First-principles data

Formula; Symmetry; Theory; Result; expt.
BaHgSe₂; C2/m, no. 12; r2SCAN+rVV10; energy of formation -1.25 eV/atom; -
V₇O₈; C2/m, no. 12; r2SCAN+U; density 5.20 g/cm³; -
CdS₂O₇; P2₁/c, no. 14; DFT-r2SCAN; computed band gap 4.91 eV; -
NaAlSiC₂; P3m1, no. 156; DFT-HSE06; energy of formation 0.03 eV/atom; -
CaBe₂P₂; P3̄m1, no. 164; DFT-r2SCAN; energy of formation -0.86 eV/atom; -
Ti₃Pt₃Sn₂Ge; P3m1, no. 156; DFT-r2SCAN; "density 10.08 g/cm³; cohesive energy 5.54 eV/atom"; -
Li₃Mn₂NiP₃; P4/nmm, no. 129; DFT-r2SCAN; lead of parallel spins over the best other order -562 meV per magnetic atom; -
Ag₂BaGeS₄; I4̄2m, no. 121; DFT-r2SCAN; "density 4.85 g/cm³; energy above competing phases -33 meV/atom; cohesive energy 3.87 eV/atom"; density = 4.93 g/cm³ (tetragonal, calculated from X-ray cell)